- gaseous BiI, name: bismuth monoiodide: ωB97X-D3(BJ) internuclear separation R(Bi–I) 2.715 Å